- TiSiO4 (F-43m): DFT-PBE ΔEf -2.9 eV/atom